We ran hybrid DFT (HSE06) on C-site Si near the boundary between SiO2 and polar-face 4H-SiC (SiO2 on C-face 4H-SiC(000-1), interface 2, 0.4 Å deep in the 4H-SiC, site with 4 Si neighbours) (remark: one site in one model; one charge is only metastable; this method missed its lab check) and found that its vertical level above valence band of 4H-SiC (charge -1 to 0) is 2.25 eV, its relaxation energy after the vertical transition (charge -1 to 0) is 2.44 eV and its mass-weighted displacement ΔQ between the charge states (0/-1) is 4.9 amu^½ Å.